| formula | symmetry | system | method | remark | result |
|---|---|---|---|---|---|
| Ga3AlB3N7 | R3m, #160 | O_N center (site 7 of 7), doped with 3.57% oxygen | HSE | doubtful | net spin magnetization integrated over the cell 0.000 μ_B; highest spin magnetic moment among all atomic sites 0.000 μ_B |
| triclinic BiTaO4 | - | Re_Ta center (site 1 of 2), 1-in-4 replacement | optB88-vdW | - | net spin magnetization integrated over the cell 1.999 μ_B; highest spin magnetic moment among all atomic sites 1.369 μ_B |
| orthorhombic LaInO3 | Pnma | Ca substituting for La, 1 in 8 | HSE | doubtful | net spin magnetization integrated over the cell 0.491 μ_B; highest spin magnetic moment among all atomic sites 0.034 μ_B |
| Ge2PtS2Te2 | - | neutral V_Ge center in a sheet, supercell of 35 atoms | GGA-PBEsol | doubtful | net spin magnetization integrated over the cell 0.476 μ_B; highest spin magnetic moment among all atomic sites 0.022 μ_B |
| UFeAs2 | P4/nmm | Co substituting for Fe, 25% Co | DFT-LDA | doubtful | net spin magnetization integrated over the cell 1.016 μ_B; highest spin magnetic moment among all atomic sites 0.551 μ_B |
| palmierite-type Sr3V2O8 | - | As_O center (2-fold site), 1-in-16 replacement | HSE | - | net spin magnetization integrated over the cell 1 μ_B; highest spin magnetic moment among all atomic sites 0.391 μ_B |
| LiNbO3-type ZnSnO3 | R3c | Pd substituting for Zn, 1 in 8 | r2SCAN+D3(BJ)-ATM | - | net spin magnetization integrated over the cell 2 μ_B; highest spin magnetic moment among all atomic sites 1.322 μ_B |
| Hf3Zr2SSe9 | P3m1 | Sb substituting for Se (site 1 of 9), 1 in 36 | HSE06+D3(BJ) | doubtful | net spin magnetization integrated over the cell 0.000 μ_B; highest spin magnetic moment among all atomic sites 0.000 μ_B |
| KNaOsCl6 | P312, #149 | Zn_Na center, 1-in-6 replacement | GGA-PBEsol | - | net spin magnetization integrated over the cell 11 μ_B; highest spin magnetic moment among all atomic sites 1.195 μ_B |
| BaMg2Sb2 | C2/c, #15 | Se_Sb center, 1-in-16 replacement | GGA-PBEsol | doubtful | net spin magnetization integrated over the cell 0.968 μ_B |
| RbPbSbCl6 | P312, #149 | neutral Pb_Cl center, supercell of 27 atoms | r²SCAN | - | net spin magnetization integrated over the cell 0.999 μ_B; highest spin magnetic moment among all atomic sites 0.314 μ_B |
| Hf4FeZn3 | P4/mmm, #123 | neutral V_Hf center (14-fold site), supercell of 32 atoms | GGA-PBEsol | doubtful | net spin magnetization integrated over the cell 1.206 μ_B |
| In3GaSe2S2 | Cm | Bi substituting for Se (next to 1 Ga and 2 In), 1 in 6 | rVV10 | doubtful: the moment doesn't fit the electron count, so bands are partly filled on this k-mesh | net spin magnetization integrated over the cell 0.552 μ_B; highest spin magnetic moment among all atomic sites 0.116 μ_B |
| InGaPAs | P-4m2 | Ge substituting for P (next to 4 In), 1 in 8 | HSE | doubtful | net spin magnetization integrated over the cell 1 μ_B |
| InGa6AlN8 | F-43m, #216 | neutral V_Ga center, supercell of 32 atoms | DFT-LDA | doubtful: the moment doesn't fit the electron count, so bands are partly filled on this k-mesh | net spin magnetization integrated over the cell 0.667 μ_B; highest spin magnetic moment among all atomic sites 0.126 μ_B |
| Al4P3As | Pmm2 | neutral As vacancy, 32-atom cell | r2SCAN+D4 | - | net spin magnetization integrated over the cell 1 μ_B; highest spin magnetic moment among all atomic sites 0.077 μ_B |
| Ba2LaTaO6 | R-3, #148 | Li_Ta center, 1-in-4 replacement | WC | - | net spin magnetization integrated over the cell 3.994 μ_B; highest spin magnetic moment among all atomic sites 0.481 μ_B |
| RbH4VO2F4 | C2/c | neutral F vacancy (site 1 of 2), 24-atom cell | r²SCAN | - | net spin magnetization integrated over the cell 5 μ_B; highest spin magnetic moment among all atomic sites 2.219 μ_B |
| TiS2I2 | - | Cl substituting for S (site 1 of 2) in a sheet, 1 in 12 | optPBE-vdW | - | net spin magnetization integrated over the cell 1 μ_B; highest spin magnetic moment among all atomic sites 0.326 μ_B |
| Ga3Al3AsSb5 | P3m1 | neutral Ga-on-Sb antisite (site 1 of 5), 36-atom cell | DFT-LDA | doubtful | net spin magnetization integrated over the cell 0.002 μ_B |
| Hf2ZrTi2S10 | P3m1 | Fe substituting for Ti (site 1 of 2), 1 in 6 | rVV10 | doubtful: the moment doesn't fit the electron count, so bands are partly filled on this k-mesh | net spin magnetization integrated over the cell 1.875 μ_B; highest spin magnetic moment among all atomic sites 1.796 μ_B |
| scheelite-type SrMoO4 | - | vanadium on the Sr site, 1-in-8 replacement | vdW-DF-cx | - | net spin magnetization integrated over the cell 3 μ_B; highest spin magnetic moment among all atomic sites 2.638 μ_B |
| chalcopyrite AgInS2 | I-42d, #122 | Ta_Ag center, 1-in-10 replacement | r2SCAN+D3(BJ)-ATM | doubtful: the moment doesn't fit the electron count, so bands are partly filled on this k-mesh | net spin magnetization integrated over the cell 1.259 μ_B; highest spin magnetic moment among all atomic sites 0.526 μ_B |
| NaAgGa2S4 | I-4, #82 | neutral S_Ag center, supercell of 32 atoms | optPBE-vdW | - | net spin magnetization integrated over the cell 0.999 μ_B; highest spin magnetic moment among all atomic sites 0.358 μ_B |